Calculated properties

formula, system, theory, remark, reaction energy of the product desorption step [eV]
OH-covered amorphous SiO2 (4.1 nm⁻²), "etch step (*O)2SiF2 + HF(g) + NH3(g) → (*O)SiF3 + *OH + NH3(g) (HF breaking the Si-O back bond, with NH3 as the proton's relay; once the site has reacted with 1 HF), at a site where one Si atom starts bonded to F at 1.57, F at 1.57, O at 1.61, O at 1.61 Å, 1.45 nm² cell", r²SCAN+rVV10, "not checked against measurements; a better way to the gas may need less; one patch of a glass that a learned potential made; one site of one small amorphous model; the surface is metastable, as it has a lower form", 0.77